First-principles data

## MnFeRu₄Ga₂ (space group P4/mmm, No. 123)
r2SCAN meta-GGA results
ρλ along the worst axis: 21.8 ×10⁻¹⁶ Ω m²

## Ca₆Pd₅ (space group Immm, No. 71)
r2SCAN meta-GGA results
ρλ along the worst axis: 25.7 ×10⁻¹⁶ Ω m²

## La2Pd9Sb3 (space group Cmcm)
r2SCAN meta-GGA results
ρλ along the worst axis: 25.1 ×10⁻¹⁶ Ω m²

## V₂RuRh₉ (space group P4/mmm, No. 123)
r2SCAN meta-GGA results
ρλ along the worst axis: 16.0 ×10⁻¹⁶ Ω m²

## Sc5HfAs6 (space group C2/m)
r2SCAN meta-GGA results
ρλ along the worst axis: 29.9 ×10⁻¹⁶ Ω m²

## ScRuIrSi₂ (space group I4̄m2, No. 119)
r2SCAN meta-GGA results
ρλ along the worst axis: 17.5 ×10⁻¹⁶ Ω m²

## LaAu5Ga2Sn (space group P4/mmm)
r2SCAN meta-GGA results
ρλ along the worst axis: 16.1 ×10⁻¹⁶ Ω m²

## Y₃Co₂Al₅ (space group P4/mbm, No. 127)
r2SCAN meta-GGA results
ρλ along the worst axis: 45.6 ×10⁻¹⁶ Ω m²

## Ca₃Au₂In₉ (space group Immm, No. 71)
r2SCAN meta-GGA results
ρλ along the worst axis: 28.7 ×10⁻¹⁶ Ω m²

## Cu3CrTe2S2 (space group Cmm2)
r2SCAN meta-GGA results
ρλ along the worst axis: 76.5 ×10⁻¹⁶ Ω m²

## MoPdPt14 (space group P4/mmm)
r2SCAN meta-GGA results
ρλ along the worst axis: 9.63 ×10⁻¹⁶ Ω m²

## TaMnFe (space group Imma, No. 74)
r2SCAN meta-GGA results
ρλ along the worst axis: 18.9 ×10⁻¹⁶ Ω m²
spin polarization of the current: -15 %